{"compound": "clean monoclinic HfO₂(1̄11) surface", "system": "C atom (bonded to 3 H and In, and to Hf of the surface) of intact adsorbed InMe3, areal coverage of 0.76 per square nanometer", "method": "PBEsol ΔSCF on r2SCAN+rVV10 geometries", "remark": "its lab check passed, but had no case like this", "C 1s XPS binding energy referred to the vacuum level of the surface before adsorption and calibrated to a single measured peak [eV]": 288.68}